Calculated properties

According to SevenNet-0 (machine-learned potential), Sn2SiGeO8 (space group I-4m2) has a bulk modulus of 184 GPa. According to SevenNet-l3i5 (machine-learned potential), Hg3PtSn8 (space group Pm-3m) has an elastic constant C11 of 32.69 GPa, an elastic constant C12 of 26.82 GPa and an elastic constant C44 of -0.43 GPa. According to r²SCAN, CrNb2CN2 (space group Immm) (under biaxial strain of +1.5% in the (010) plane) has a lattice constant a of 3.133 Å, a lattice constant b of 4.303 Å, a lattice constant c of 9.467 Å, a density of 7.230 g/cm³, a mean distance to the nearest neighbour of 2.152 Å and a shortest distance from Nb to its first shell of neighbours of 2.152 Å. At the rVV10 level, Mo3SnS7Te (space group P3m1) shows a lowest optical phonon at the zone centre (negative if imaginary) of 13.54 cm⁻¹. At the PET-MAD-S 1.6 (machine-learned potential) level, CuAuZnGeS4 (space group I-4) shows a lowest optical phonon at the zone centre (negative if imaginary) of -29.19 cm⁻¹. According to MS1, ilmenite-type MgTiO3 (-1.5% uniaxial deformation along [0001]) has an energy relative to the unstrained cell of 1.648 meV/atom and a uniaxial stress, positive in tension of -3.700 GPa. At the BEEF-vdW level, Ti3Mn (space group Immm) (at 3 GPa) shows a volume of 15 Å³ per atom. At the optB88-vdW level, IrRhZnAl (space group F-43m) (under biaxial strain of -0.8% in the (110) plane) shows a density of states within about 0.2 eV of the Fermi level of 0.259 states/eV per atom, a mean Fermi velocity of 8.899 10⁵ m/s, an energy relative to the unstrained cell of 2.149 meV/atom and a mean in-plane stress, positive in tension of -3.146 GPa. According to HSE, WTiSiN (space group Pmm2) has a computed band gap of 0.0 eV. At the SevenNet-0 (machine-learned potential) level, BaPt2Cu2 (space group I4/mmm) shows a volume of 20 Å³ per atom. At the SCAN level, GeRu2O6 (space group P-31m) (remark: doubtful: the run may have ended in a false, metastable or unconverged electronic or spin state) shows a net magnetic moment of 0.0 μB per atom. At the r²SCAN level, ordered Sn0.5Ge0.5O2 (space group Pnc2) shows a lattice constant a of 4.994 Å, a lattice constant b of 4.553 Å, a lattice constant c of 5.536 Å, a density of 6.736 g/cm³ and a mean distance to the nearest neighbour of 1.889 Å.